DFT (r2SCAN) predicts that Ge (space group Fd3̄m) (under isotropic tensile stress) has a smallest elastic wave modulus under an average linear strain of 12% of 24.5 GPa.

hybrid DFT (HSE06) gives the (Mg_Al + V_O) complex in sapphire (Al₂O₃) (charge 0, spin 1/2, about C1 symmetry, nucleus: O with 4 Al at 1.88 to 1.96 Å, 4.2 Å from the atom with the most spin) an a_iso(¹⁷O) of -28.0 MHz, an anisotropic ¹⁷O hyperfine coupling constant b (A∥ = a + 2b) of -4.87 MHz, a ¹⁷O nuclear quadrupole coupling e²Qq/h of 2.74 MHz, an asymmetry parameter η of 0.34, a spin density integrated over the atom's Voronoi cell of 0.039 electrons and a l = 0 projected spin population in the atom's PAW sphere of 0.003 electrons.

ωB97M-V/SMD//B3LYP-D4 gives the intermediate in the aqueous oxidation of the Si-H bond of Si(SiH3)2F-H (a cluster model of silicon) by peracetic acid (3 further explicit waters, etchant at 1 mol/L, multistep oxidation; at this point: adduct) a Si-H WBO (bond to leaving group) of 0.89, a charge of the central Si in Knizia's intrinsic atomic orbital scheme of 0.76 e, an IAO atomic charge on the departing H atom of -0.17 e and a Si-O WBO (newly formed bond) of 0.36.

RPBE//rev-vdW-DF2 predicts that the reaction CH3OH* → CH3* + OH* on Ir(111) precovered with 1.9 (EtCp) per nm² (1.61 nm² of surface per periodic cell) (remark: it binds differently on the clean surface; the clean surface's cell may differ in width) has a change in transition-state energy from the clean surface, with both energies relative to the gas of 0.27 eV.

DFT (r2SCAN) gives orthorhombic BaNi₂P₄ (relaxed using the r2SCAN functional, a the shortest axis and c the longest) a ballistic conductance per unit area across the (001) plane of 0.262 ×10¹⁵ S/m², a ballistic conductance per unit area across the (100) plane of 0.272 ×10¹⁵ S/m², a ballistic conductance per unit area across the (010) plane of 0.376 ×10¹⁵ S/m², a ballistic conductance per unit area across the (110) plane of 0.331 ×10¹⁵ S/m², a ballistic conductance per unit area across the (101) plane of 0.297 ×10¹⁵ S/m² and a ballistic conductance per unit area across the (011) plane of 0.369 ×10¹⁵ S/m².

hybrid DFT (HSE06) predicts that wurtzite Al0.75Sc0.25N with La on 4.17% of the cation sites (stress-free, one quasi-random Al34Sc12La2N48 cell, single domain) (remark: not checked against measurements) has an e33 of 2.07 C m⁻², an e31 of -0.68 C m⁻², an e15 of -0.36 C m⁻² and a piezoelectric stress constant e31,f of a clamped thin film of -1.71 C m⁻².

RPBE//r2SCAN+rVV10 predicts that the reaction HfBr3* + F* + SiBr4(g) → HfBr4* + SiFBr3(g) at a top Hf atom (originally bonded to already come out onto the surface, 6.3 Å from its site, and has 6 F) on m-HfO₂(1̄11) fluorinated to 18.3 F per nm² (restructured surface, 1.31 nm² supercell) (remark: not checked against measurements; a state may be metastable; the surface has many rebuilt forms, and lower ones may exist; the surface is metastable, as it has a lower form) has a ΔE of ligand uptake of 0.22 eV.

r2SCAN on r2SCAN+rVV10 geometries predicts that a substrate-free Hf₀.₅Zr₀.₅O₂ film with a thickness of 6 cation layers, cut parallel to the (100) plane of the polar Pca21 crystal (polar axis c, Hf and Zr in alternate planes, 1×2 cell, bare, doped with 1 Ge for Hf per 51 Å² cell, dopants in the middle layers) (remark: not checked against measurements; includes the doped film's leaving its phase) has a solution energy (rutile GeO₂ consumed, monoclinic HfO₂ formed) of -0.055 eV per Ge.